Calculated properties

RbScO2(10-10) surface (P63/mmc, no. 194) by r2SCAN -> specific surface energy 0.69 J m⁻²
YTaGe (P4/nmm) by r2SCAN -> net spin moment 0.22 Bohr magnetons per atom
MgZnTeSe (R3m) by AMSET without the carriers' screening of phonons (r2SCAN's bands fitted to HSE06's, with spin-orbit coupling) -> μ_h (AMSET, 600 K) 28 cm2/V·s, AMSET-calculated p-type power factor maximized over carrier concentration at 600 K 5.5 μW/(cm K²), Seebeck coefficient calculated with AMSET at 600 K and a hole concentration of 10¹⁹ cm⁻³ 321 uV/K, ZT_max (p-type, T = 600 K, κ_ph assumed) 0.28, second-best-axis μ_p at 600 K computed with AMSET 42 cm2/V·s, intrinsic hole–polar-phonon scattering rate at 600 K 133.7 per ps
orthorhombic Co2Si by r2SCAN -> formation energy -0.32 eV atom⁻¹ [experiment: formation enthalpy = -27.6 kcal/mol (Co2Si type, orthorhombic)]